First-principles data

Mg2CuAlS4 [I-42m]
functional: DFT-LDA
remark: doubtful: it includes the strain energy of another functional's geometry
formation energy: -1.20 eV/atom

orthorhombic RbHg₂ScTe₄ [I222, no. 23]
functional: DFT (PBEsol)
formation energy: -0.57 eV/atom

tetragonal Nb₄ZrC₄ [I4/m, no. 87]
functional: DFT (PBEsol)
formation energy: -0.72 eV/atom

trigonal Au₄Ga₃Sb₃ [P3m1, no. 156]
functional: r2SCAN meta-GGA
formation energy: -0.07 eV/atom